First-principles data

Formula & Symmetry & Case & Method & Remark & Result \\
\hline
Sn adatom (single atom) on defect-free freestanding graphene & - & - & HSE06+rVV10 on r2SCAN+rVV10 geometries & the same calculation in r2SCAN+rVV10 missed its lab check & E$_{ads}$ at the most favorable site, referenced to the isolated atom, positive for binding 0.46 eV; E$_{TS}$ (through-sheet penetration, free atom = 0) 10.61 eV \\
Ir & Fm-3m & O-O pair (O off-centre on a vacant Ir site), 108-site supercell & RPBE on rescaled r2SCAN geometries & the same calculation in r2SCAN missed its lab check on indium's pairs in Cu and Ag; may include binding to the vacancy beside O; the two sharing one site, which wasn't tried, may be lower; the interaction reaches far, so further shells and periodic images may matter & binding energy E$_b$ in the most energetically favorable arrangement identified (positive values indicate attraction) 0.756 eV \\
Hf single atom + V_Se(top) in free-standing InSe monolayer & - & - & rev-vdW-DF2 on r2SCAN+rVV10 geometries & the same calculation in r2SCAN+rVV10 missed its lab check; the atom pulls one of the sheet's from its place; a lower state that displaces an atom of the sheet isn't counted & E$_{ads}$ at the most favorable site, referenced to the isolated atom, positive for binding 5.38 eV; energy change from an adatom on the pristine sheet to the most stable site -0.63 eV \\
one Pt atom on free-standing monolayer 1H-WSe2 with one Se vacancy in the upper face & - & - & rev-vdW-DF2 on r2SCAN+rVV10 geometries & the same calculation in r2SCAN+rVV10 missed its lab check & E$_{ads}$ at the most favorable site, referenced to the isolated atom, positive for binding 5.93 eV; E$_{TS}$ (through-sheet penetration, free atom = 0) -0.96 eV; energy change from an adatom on the pristine sheet to the most stable site -3.27 eV; energy relative to an adatom on the pristine sheet at the transition state for passing through 1.70 eV \\
one Mo atom on a freestanding ML h-BN membrane with a single N-site vacancy (V_N) & - & - & HSE06+rVV10 on r2SCAN+rVV10 geometries & the same calculation in r2SCAN+rVV10 missed its lab check & E$_{ads}$ at the most favorable site, referenced to the isolated atom, positive for binding 3.72 eV; E$_{TS}$ (through-sheet penetration, free atom = 0) -0.42 eV; energy change from an adatom on the pristine sheet to the most stable site -3.49 eV; energy relative to an adatom on the pristine sheet at the transition state for passing through -0.19 eV \\
one Y atom on free-standing monolayer 1H-MoSe2 with two Se vacancies, one in each face and as close as they can be & - & - & HSE06+rVV10 on r2SCAN+rVV10 geometries & the same calculation in r2SCAN+rVV10 missed its lab check & E$_{ads}$ at the most favorable site, referenced to the isolated atom, positive for binding 5.46 eV; E$_{TS}$ (through-sheet penetration, free atom = 0) -3.54 eV; energy change from an adatom on the pristine sheet to the most stable site -3.38 eV; energy relative to an adatom on the pristine sheet at the transition state for passing through -1.46 eV \\
Cu & #225 & substitutional-interstitial W-O pair (W on the Cu site), 108-site supercell, pair separation 3.11 Å, 3 common host neighbors, O coordinated by 6 Cu & RPBE on rescaled r2SCAN geometries & not checked against measurements & E$_{bind}$ (> 0 attractive, < 0 repulsive) -0.185 eV \\
Al & #225 & substitutional-interstitial Ti-H pair (Ti on the Al site), periodic simulation cell of 108 sites & RPBE on rescaled r2SCAN geometries & not checked against measurements; takes r2SCAN's k-mesh correction, which is too large for this functional & binding energy E$_b$ in the most energetically favorable arrangement identified (positive values indicate attraction) 0.245 eV \\
one Sb atom on suspended single-layer 1H-WSe$_2$ containing one W vacancy & - & - & HSE06+rVV10 on r2SCAN+rVV10 geometries & the same calculation in r2SCAN+rVV10 missed its lab check & E$_{ads}$ at the most favorable site, referenced to the isolated atom, positive for binding 4.50 eV; E$_{TS}$ (through-sheet penetration, free atom = 0) -1.72 eV; energy change from an adatom on the pristine sheet to the most stable site -4.20 eV; energy relative to an adatom on the pristine sheet at the transition state for passing through -1.41 eV \\
one Nb atom on suspended single-layer 1H-MoS$_2$ containing one Mo vacancy & - & - & RPBE on r2SCAN+rVV10 geometries & the same calculation in r2SCAN+rVV10 missed its lab check & E$_{ads}$ at the most favorable site, referenced to the isolated atom, positive for binding 13.52 eV; energy change from an adatom on the pristine sheet to the most stable site -11.36 eV \\
one Cu atom on free-standing pristine graphene, at 2% biaxial tension & - & - & RPBE on r2SCAN+rVV10 geometries & the same calculation in r2SCAN+rVV10 missed its lab check & E$_{ads}$ at the most favorable site, referenced to the isolated atom, positive for binding -0.04 eV; E$_{TS}$ (through-sheet penetration, free atom = 0) 8.31 eV \\
single N atom on a pristine freestanding 1H-MoS$_2$ monolayer & - & - & RPBE-D3(0) on r2SCAN+rVV10 geometries & barely checked against measurements; a lower state that displaces an atom of the sheet isn't counted & binding energy E$_b$ at the lowest-energy site (with respect to the isolated atom, positive for binding) 1.43 eV; energy relative to ½ N2 (at its deepest site) 3.60 eV \\
one Sc atom on free-standing graphene with a divacancy whose 4 rim atoms are replaced by O & - & - & r2SCAN+rVV10 & this method missed its lab check & E$_{ads}$ at the most favorable site, referenced to the isolated atom, positive for binding 4.74 eV; E$_{TS}$ (through-sheet penetration, free atom = 0) -3.48 eV; energy relative to bulk Sc at its deepest site -0.55 eV; saddle-point energy for Sc permeation through the sheet, relative to bulk Sc 0.72 eV; energy change from an adatom on the pristine sheet to the most stable site -3.19 eV; energy relative to an adatom on the pristine sheet at the transition state for passing through -1.92 eV \\
one Li atom on free-standing monolayer 1H-MoS2 with Re in place of one Mo & - & - & RPBE on r2SCAN+rVV10 geometries & the same calculation in r2SCAN+rVV10 missed its lab check & E$_{ads}$ at the most favorable site, referenced to the isolated atom, positive for binding 1.71 eV; E$_{TS}$ (through-sheet penetration, free atom = 0) 1.64 eV; energy change from an adatom on the pristine sheet to the most stable site -0.30 eV; energy relative to an adatom on the pristine sheet at the transition state for passing through 3.05 eV \\
Al$_2$Cu & #140 & pair of N atoms occupying interstitial sites, theta phase, 96-site supercell, nitrogen atoms separated by 2.69 Å and each adjacent to 4 Al, with 2 neighboring host atoms in common & PBEsol on rescaled r2SCAN geometries & not checked against measurements & E$_{bind}$ (> 0 attractive, < 0 repulsive) -0.224 eV \\
isolated In atom on defective free-standing ML 1T-HfS$_2$ (one V_S, upper S sublayer) & - & - & HSE06+rVV10 on r2SCAN+rVV10 geometries & the same calculation in r2SCAN+rVV10 missed its lab check & E$_{ads}$ at the most favorable site, referenced to the isolated atom, positive for binding 2.56 eV; E$_{TS}$ (through-sheet penetration, free atom = 0) 1.39 eV; energy change from an adatom on the pristine sheet to the most stable site -0.35 eV; energy relative to an adatom on the pristine sheet at the transition state for passing through 3.60 eV \\
one Al atom on free-standing monolayer h-BN with a four-atom hole (one N and its three neighbours) whose 6 rim atoms are replaced by O & - & - & rev-vdW-DF2 on r2SCAN+rVV10 geometries & the same calculation in r2SCAN+rVV10 missed its lab check & E$_{ads}$ at the most favorable site, referenced to the isolated atom, positive for binding 0.43 eV; E$_{TS}$ (through-sheet penetration, free atom = 0) 0.09 eV; energy change from an adatom on the pristine sheet to the most stable site -0.11 eV; energy relative to an adatom on the pristine sheet at the transition state for passing through 0.41 eV \\
single V adatom on a free-standing h-BN monolayer containing a divacancy & - & - & HSE06+rVV10 on r2SCAN+rVV10 geometries & the same calculation in r2SCAN+rVV10 missed its lab check & E$_{ads}$ at the most favorable site, referenced to the isolated atom, positive for binding 8.17 eV; E$_{TS}$ (through-sheet penetration, free atom = 0) -7.52 eV; energy change from an adatom on the pristine sheet to the most stable site -7.62 eV; energy relative to an adatom on the pristine sheet at the transition state for passing through -6.97 eV \\
one Sn atom on suspended single-layer 1T-PtSe$_2$ with a closest-spaced pair of V_Se, one per face & - & - & rev-vdW-DF2 on r2SCAN+rVV10 geometries & the same calculation in r2SCAN+rVV10 missed its lab check; may not be converged & E$_{ads}$ at the most favorable site, referenced to the isolated atom, positive for binding 4.18 eV; E$_{TS}$ (through-sheet penetration, free atom = 0) -2.78 eV; energy change from an adatom on the pristine sheet to the most stable site -2.48 eV; energy relative to an adatom on the pristine sheet at the transition state for passing through -1.07 eV \\
lone Na adatom on a suspended 1H-MoS$_2$ sheet, one layer thick, with a 21.8° tilt boundary of pentagons and heptagons with Mo-Mo bonds & - & - & r2SCAN+rVV10 & this method missed its lab check & E$_{ads}$ at the most favorable site, referenced to the isolated atom, positive for binding 2.95 eV; E$_{TS}$ (through-sheet penetration, free atom = 0) 1.76 eV; energy relative to bulk Na at its deepest site -1.82 eV; saddle-point energy for Na permeation through the sheet, relative to bulk Na 2.89 eV; energy change from an adatom on the pristine sheet to the most stable site -1.46 eV; energy relative to an adatom on the pristine sheet at the transition state for passing through 3.26 eV \\
one Co atom on a free-standing pristine ZrS$_2$ monolayer with the octahedral 1T structure & - & - & rev-vdW-DF2 on r2SCAN+rVV10 geometries & the same calculation in r2SCAN+rVV10 missed its lab check & E$_{ads}$ at the most favorable site, referenced to the isolated atom, positive for binding 4.04 eV; E$_{TS}$ (through-sheet penetration, free atom = 0) -2.23 eV \\
one Cl atom on free-standing monolayer h-BN with a divacancy & - & - & r2SCAN+rVV10 & barely checked against measurements & binding energy E$_b$ at the lowest-energy site (with respect to the isolated atom, positive for binding) 4.53 eV; energy relative to ½ Cl2 (at its deepest site) -3.24 eV; energy relative to an adatom on the pristine sheet (at its deepest site) -3.89 eV \\
Hf single atom on defective free-standing 1H-MoS$_2$ monolayer with a seven-atom vacancy (1 Mo + its 6 S neighbours) & - & - & r2SCAN+rVV10 & this method missed its lab check; the empty opening is metastable & E$_{ads}$ at the most favorable site, referenced to the isolated atom, positive for binding 9.10 eV; energy relative to bulk Hf at its deepest site -2.42 eV; energy change from an adatom on the pristine sheet to the most stable site -6.31 eV \\
one K atom on free-standing monolayer 1H-WSe2 with one Se vacancy in the upper face & - & - & r2SCAN+rVV10 & this method missed its lab check & E$_{ads}$ at the most favorable site, referenced to the isolated atom, positive for binding 2.44 eV; E$_{TS}$ (through-sheet penetration, free atom = 0) 6.15 eV; energy relative to bulk K at its deepest site -1.52 eV; saddle-point energy for K permeation through the sheet, relative to bulk K 7.07 eV; energy change from an adatom on the pristine sheet to the most stable site -1.22 eV; energy relative to an adatom on the pristine sheet at the transition state for passing through 7.37 eV \\
one Na atom on a free-standing pristine PtS$_2$ monolayer with the octahedral 1T structure & - & - & RPBE on r2SCAN+rVV10 geometries & the same calculation in r2SCAN+rVV10 missed its lab check & E$_{ads}$ at the most favorable site, referenced to the isolated atom, positive for binding 1.42 eV; E$_{TS}$ (through-sheet penetration, free atom = 0) 3.17 eV \\
one Co atom on a free-standing pristine SnS$_2$ monolayer with the octahedral 1T structure & - & - & rev-vdW-DF2 on r2SCAN+rVV10 geometries & the same calculation in r2SCAN+rVV10 missed its lab check & E$_{ads}$ at the most favorable site, referenced to the isolated atom, positive for binding 4.48 eV; E$_{TS}$ (through-sheet penetration, free atom = 0) -2.42 eV \\
isolated Sr atom on defective free-standing ML 1T-SnS$_2$ (one V_S, upper S sublayer) & - & - & RPBE on r2SCAN+rVV10 geometries & the same calculation in r2SCAN+rVV10 missed its lab check & E$_{ads}$ at the most favorable site, referenced to the isolated atom, positive for binding 4.26 eV; energy change from an adatom on the pristine sheet to the most stable site -1.15 eV \\
one lead atom on a free-standing graphene sheet with a single carbon vacancy & - & - & rev-vdW-DF2 on r2SCAN+rVV10 geometries & the same calculation in r2SCAN+rVV10 missed its lab check & E$_{ads}$ at the most favorable site, referenced to the isolated atom, positive for binding 3.65 eV; E$_{TS}$ (through-sheet penetration, free atom = 0) 2.30 eV; energy change from an adatom on the pristine sheet to the most stable site -3.18 eV; energy relative to an adatom on the pristine sheet at the transition state for passing through 2.77 eV \\
single Pd atom on unsupported single-vacancy (SV) graphene, one C removed and the 3 vacancy-edge atoms exchanged for N & - & - & rev-vdW-DF2 on r2SCAN+rVV10 geometries & the same calculation in r2SCAN+rVV10 missed its lab check & E$_{ads}$ at the most favorable site, referenced to the isolated atom, positive for binding 2.62 eV; E$_{TS}$ (through-sheet penetration, free atom = 0) 0.08 eV; energy change from an adatom on the pristine sheet to the most stable site -1.31 eV; energy relative to an adatom on the pristine sheet at the transition state for passing through 1.39 eV \\
one Sn atom on a perfect GaS monolayer without a substrate & - & - & r2SCAN+rVV10 & this method missed its lab check & E$_{ads}$ at the most favorable site, referenced to the isolated atom, positive for binding 0.82 eV; E$_{TS}$ (through-sheet penetration, free atom = 0) 1.15 eV; energy relative to bulk Sn at its deepest site 2.57 eV; saddle-point energy for Sn permeation through the sheet, relative to bulk Sn 4.54 eV \\
one Al atom on a free-standing 1H-MoSe$_2$ monolayer with a top-bottom Se vacancy pair at the closest possible separation & - & - & RPBE on r2SCAN+rVV10 geometries & the same calculation in r2SCAN+rVV10 missed its lab check & E$_{ads}$ at the most favorable site, referenced to the isolated atom, positive for binding 1.71 eV; E$_{TS}$ (through-sheet penetration, free atom = 0) -0.18 eV; energy change from an adatom on the pristine sheet to the most stable site -0.93 eV; energy relative to an adatom on the pristine sheet at the transition state for passing through 0.60 eV \\
one Al atom adsorbed on 4% biaxially tensile-strained free-standing pristine graphene & - & - & RPBE on r2SCAN+rVV10 geometries & the same calculation in r2SCAN+rVV10 missed its lab check & E$_{ads}$ at the most favorable site, referenced to the isolated atom, positive for binding 0.98 eV; E$_{TS}$ (through-sheet penetration, free atom = 0) 6.55 eV \\